Computed values

TiCuInAl (P4mm); DFT (PBE); volume 16.5 Å³ per atom
orthorhombic Sn2Cu3Ni3 (Pmm2, No. 25); r2SCAN meta-GGA; volume 13.2 Å³ per atom
monoclinic Ni2Pt (P2/m, No. 10); PET-OMat-S (machine-learned potential); volume 12.6 Å³ per atom
orthorhombic GaHg2AgS4 (Pmn21, No. 31); DFT (PBEsol); volume 23.4 Å³ per atom